DFT results

DFT (r2SCAN) gives Nb3Bi (Pm-3n) an average vibrational frequency of the niobium atoms of 170 cm-1 and an average vibrational frequency of the bismuth atoms of 116 cm-1.
DFT (r2SCAN) predicts that Ge6La3N11 (P4bm) has an average vibrational frequency of the lanthanum atoms of 125 cm-1, an average vibrational frequency of the germanium atoms of 283 cm-1 and an average vibrational frequency of the nitrogen atoms of 532 cm-1.
r²SCAN+U predicts that CdO3V (Pnma) has an average vibrational frequency of the cadmium atoms of 122 cm-1, an average vibrational frequency of the vanadium atoms of 368 cm-1 and an average vibrational frequency of the oxygen atoms of 425 cm-1.
DFT (r2SCAN) gives La2B8O15 (P2/c) an average vibrational frequency of the lanthanum atoms of 129 cm-1, an average vibrational frequency of the boron atoms of 845 cm-1 and an average vibrational frequency of the oxygen atoms of 586 cm-1.
r²SCAN+U predicts that CaNiO6Ru (C2) has an average phonon frequency of 377 cm-1, a first-moment Debye temperature of 723 K, a widest gap in the phonon density of states of 88 cm-1, a zero-point vibrational energy of 70.1 meV per atom and an isochoric specific heat capacity (298 K) of 0.565 J/g·K.
DFT (r2SCAN) predicts that BaNiSn3 (I4mm) has an average vibrational frequency of the barium atoms of 90 cm-1, an average vibrational frequency of the nickel atoms of 159 cm-1 and an average vibrational frequency of the tin atoms of 105 cm-1.
DFT (r2SCAN) gives AuLaSn (P63mc) an average phonon frequency of 96 cm-1, a first-moment Debye temperature of 183 K, a widest gap in the phonon density of states of 0 cm-1, a zero-point vibrational energy of 17.8 meV per atom and an isochoric specific heat capacity (298 K) of 0.161 J/g·K.
DFT (r2SCAN) gives Cu3S3TeV (R3m) an average vibrational frequency of the copper atoms of 142 cm-1, an average vibrational frequency of the vanadium atoms of 307 cm-1, an average vibrational frequency of the tellurium atoms of 122 cm-1 and an average vibrational frequency of the sulfur atoms of 282 cm-1.
r²SCAN+rVV10 predicts that SnGeS2 (Pmc21) has an average vibrational frequency of the tin atoms of 92 cm-1, an average vibrational frequency of the germanium atoms of 133 cm-1 and an average vibrational frequency of the sulfur atoms of 214 cm-1.
r²SCAN+rVV10 gives AuCuIn2Te4 (I-4) an average phonon frequency of 108 cm-1, a first-moment Debye temperature of 207 K, a widest gap in the phonon density of states of 10 cm-1, a zero-point vibrational energy of 20.1 meV per atom and an isochoric specific heat capacity (298 K) of 0.194 J/g·K.
r²SCAN+rVV10 gives Al5AuTe8 (P-42m) an average vibrational frequency of the gold atoms of 53 cm-1, an average vibrational frequency of the aluminum atoms of 274 cm-1 and an average vibrational frequency of the tellurium atoms of 105 cm-1.
r²SCAN+U gives AsCrO6Sr (P312) an average vibrational frequency of the strontium atoms of 120 cm-1, an average vibrational frequency of the chromium atoms of 350 cm-1, an average vibrational frequency of the arsenic atoms of 286 cm-1 and an average vibrational frequency of the oxygen atoms of 467 cm-1.
DFT (r2SCAN) gives Sr5V3O12Cl (P63/m) an average vibrational frequency of the strontium atoms of 128 cm-1, an average vibrational frequency of the vanadium atoms of 427 cm-1, an average vibrational frequency of the oxygen atoms of 416 cm-1 and an average vibrational frequency of the chlorine atoms of 145 cm-1.
DFT (r2SCAN) predicts that AsPtY (P63/mmc) has an average vibrational frequency of the yttrium atoms of 124 cm-1, an average vibrational frequency of the platinum atoms of 91 cm-1 and an average vibrational frequency of the arsenic atoms of 176 cm-1.
DFT (r2SCAN) predicts that lithium orthotitanate (Cmcm) has an average vibrational frequency of the lithium atoms of 433 cm-1, an average vibrational frequency of the titanium atoms of 377 cm-1 and an average vibrational frequency of the oxygen atoms of 422 cm-1.
DFT (r2SCAN) gives Ba3O18P4V2 (P-1) an average vibrational frequency of the barium atoms of 88 cm-1, an average vibrational frequency of the vanadium atoms of 363 cm-1, an average vibrational frequency of the phosphorus atoms of 630 cm-1 and an average vibrational frequency of the oxygen atoms of 491 cm-1.
r²SCAN+rVV10 predicts that ordered Ga0.75Al0.25Se (P63mc) has an average vibrational frequency of the gallium atoms of 172 cm-1, an average vibrational frequency of the aluminum atoms of 299 cm-1 and an average vibrational frequency of the selenium atoms of 151 cm-1.
DFT (r2SCAN) predicts that FeS6Ti3 (P-31c) has an average phonon frequency of 223 cm-1, a first-moment Debye temperature of 428 K, a widest gap in the phonon density of states of 0 cm-1, a zero-point vibrational energy of 41.5 meV per atom and an isochoric specific heat capacity (298 K) of 0.571 J/g·K.
r²SCAN+rVV10 gives ordered Sn2Se0.5S2.5 (C2/m) an average vibrational frequency of the tin atoms of 109 cm-1, an average vibrational frequency of the selenium atoms of 125 cm-1 and an average vibrational frequency of the sulfur atoms of 197 cm-1.
DFT (r2SCAN) predicts that calcium squarate (I41/amd) has an average vibrational frequency of the calcium atoms of 188 cm-1, an average vibrational frequency of the carbon atoms of 854 cm-1 and an average vibrational frequency of the oxygen atoms of 467 cm-1.
r²SCAN+rVV10 predicts that SSeSn (C2/m) has an average vibrational frequency of the tin atoms of 135 cm-1, an average vibrational frequency of the selenium atoms of 145 cm-1 and an average vibrational frequency of the sulfur atoms of 239 cm-1.
DFT (r2SCAN) gives Sr2ZnGe2O7 (P-421m) an average vibrational frequency of the strontium atoms of 125 cm-1, an average vibrational frequency of the zinc atoms of 194 cm-1, an average vibrational frequency of the germanium atoms of 297 cm-1 and an average vibrational frequency of the oxygen atoms of 440 cm-1.
DFT (r2SCAN) predicts that AlCZr3 (Cmcm) has an average vibrational frequency of the zirconium atoms of 172 cm-1, an average vibrational frequency of the aluminum atoms of 253 cm-1 and an average vibrational frequency of the carbon atoms of 502 cm-1.
r²SCAN+U gives MnO8P2SrZn (P-1) an average vibrational frequency of the strontium atoms of 123 cm-1, an average vibrational frequency of the zinc atoms of 177 cm-1, an average vibrational frequency of the manganese atoms of 193 cm-1, an average vibrational frequency of the phosphorus atoms of 636 cm-1 and an average vibrational frequency of the oxygen atoms of 501 cm-1.
DFT (r2SCAN) predicts that CsReO4 (Pnma) has an average vibrational frequency of the cesium atoms of 57 cm-1, an average vibrational frequency of the rhenium atoms of 186 cm-1 and an average vibrational frequency of the oxygen atoms of 443 cm-1.
DFT (r2SCAN) predicts that β-brass (CuZn) has an average vibrational frequency of the copper atoms of 143 cm-1 and an average vibrational frequency of the zinc atoms of 155 cm-1.
DFT (r2SCAN) gives KPF6 (R-3) an average vibrational frequency of the potassium atoms of 107 cm-1, an average vibrational frequency of the phosphorus atoms of 623 cm-1 and an average vibrational frequency of the fluorine atoms of 385 cm-1.
DFT (r2SCAN) gives La2O4 (Immm) an average vibrational frequency of the lanthanum atoms of 144 cm-1 and an average vibrational frequency of the oxygen atoms of 348 cm-1.
r²SCAN+rVV10 gives Ca3Se2Te (P-3m1) an average vibrational frequency of the calcium atoms of 173 cm-1, an average vibrational frequency of the tellurium atoms of 100 cm-1 and an average vibrational frequency of the selenium atoms of 125 cm-1.
DFT (r2SCAN) predicts that Cu3Nb2O8 (P-1) has an average vibrational frequency of the copper atoms of 202 cm-1, an average vibrational frequency of the niobium atoms of 258 cm-1 and an average vibrational frequency of the oxygen atoms of 439 cm-1.
DFT (r2SCAN) gives CuS2Sm (P21/c) an average vibrational frequency of the samarium atoms of 108 cm-1, an average vibrational frequency of the copper atoms of 114 cm-1 and an average vibrational frequency of the sulfur atoms of 244 cm-1.
DFT (r2SCAN) predicts that B-type europia has an average phonon frequency of 259 cm-1, a first-moment Debye temperature of 498 K, a widest gap in the phonon density of states of 0 cm-1, a zero-point vibrational energy of 48.2 meV per atom and an isochoric specific heat capacity (298 K) of 0.304 J/g·K.